As2MoNb (Pc) by GGA-PBEsol → compression modulus 190 GPa
Ba4Bi2S(110) slab (C2/m), t_film = 8.9 Å by HSE → theoretical band gap 1.1 eV
wolframite-type NiMoO4 (P2/c), Ca substituting for Mo, 1 in 4 by r²SCAN (remark: not the ground state) → cell length a 4.509 Å, b-axis lattice constant 5.451 Å, lattice constant c 5.108 Å, mean distance between the dopant and its 6 nearest neighbours 2.265 Å, relative change in mean atomic volume -0.416 %
AlY6Zn5 (Cmmm) by HSE → electronic density of states near the Fermi level (within about 0.4 eV) 0.615 states/eV per atom